Compound; Space group; Method; Volume [Å³ per atom]
ZrSc3N4; I4/mmm; r2SCAN meta-GGA; 11.5